First-principles data

Sn4SiGe3 [P3m1], (0001) plane strained biaxially by -1.5% by DFT (PBEsol) -> strain component in the direction normal to (0001) 0.924 %